| crystal | space group | system | method | result |
|---|---|---|---|---|
| Mg0.5Mn0.5V2O4 | I4_1/a | randomly substituted solid solution | r2SCAN+U | volume 11 Å³/atom |
| Ti6Sn5 | P63/mmc | neutral Sn vacancy, site 2a at 0 0 0, Sn-rich | r²SCAN | unrelaxed formation energy 0.87 eV; change of net moment 0.5 μB |